Within rev-vdW-DF2, CH3CHCH(a) → CH3CCH(a) + H(a) on NiSi(111)-Ni/Si is found to have a d(C–H) at the transition state for the bond being cleaved of 1.82 Å, a magnitude of the imaginary frequency at the transition state in the rigid-slab approximation of 597 1/cm, a net QTAIM charge on the adsorbate in the transition state of -1.89 e and a ZPE difference between transition state and initial state of -0.16 eV.
Within ωB97M-V//ωB97X-D3(BJ), the formation of the SiHCl2⁺/I⁻ ion pair in electron collisions with free SiHCl2I molecules (remark: not checked against measurements) is found to have an Eth (thermochemical, 0 K) of 7.88 eV.
An H atom (neighbours Zn at 1.78 Å (which has 4 O), In at 2.15 Å (6 O); nearest O at 2.10 and 2.46 Å) at interstitial H (charge 0; as H on metal; nearest metals Zn at 1.8 Å, In at 2.2 Å, In at 3.0 Å, Zn at 3.1 Å and Zn at 3.3 Å) in a-InGaZnO4 at a low density of 5.53 g/cm³ was studied in r2SCAN (remark: a learned potential made the glass; the structure isn't a minimum in HSE06; this form is never the stable one in HSE06), where its s-orbital spin population in the atom's PAW sphere equals 0.216 electrons.
HfSiSe (P4/nmm) (r2SCAN structure) was studied in r2SCAN + spin-orbit coupling, where its ⟨vF⟩ equals 7.64 ×10⁵ m/s.
Within rev-vdW-DF2, cyclo[C(CCH)CCHCHCH] adsorbed on Al/Ir-terminated IrAl(110) (remark: this method missed its lab check) is found to have a formation energy relative to CH4(g) and H2(g) of 8.24 eV.
Mo2CoB2 (Immm) (r2SCAN structure, axes a < b < c) was studied in r2SCAN, where its resistivity–mean free path product for transport along a, constant-λ approximation equals 10.3 ×10⁻¹⁶ Ω m², its (ρ₀λ)_b, constant mean free path equals 8.54 ×10⁻¹⁶ Ω m², its ρ₀λ product along c (constant mean free path approximation) equals 13.9 ×10⁻¹⁶ Ω m² and its resistivity times electron mean free path (same λ for all states, from the directional mean of the conductivity) equals 10.5 ×10⁻¹⁶ Ω m².
Within rev-vdW-DF2, few-layer MoSe2 (N = 4) stacked as AbA–BaB–AcA–CaC (sites lettered from the bottom, anions in capitals) (remark: not checked against measurements) is found to have an in-plane lattice parameter a constrained to the monolayer value of 3.294 Å, a binding energy per interface between layers of 22.86 meV Å⁻², a Δφ (electrostatic potential in vacuum, above minus below) of -54.7 mV and an out-of-plane 2D polarization (positive upward) of -0.484 pC/m.
C on N's site at the I2 stacking fault on (0001) in AlN (P63mc) (charge -1) was studied in PBEsol on r2SCAN geometries (remark: not checked against measurements), where its dopant segregation energy at the site closest to the fault plane, taken from the side of the polar fault with the lower dopant energy, negative values meaning segregation is favored equals 0.294 eV and its minimum segregation energy over sites near the planar fault, for the side of the polar fault on which the defect has the lower energy, negative if bound to the fault equals 0.010 eV.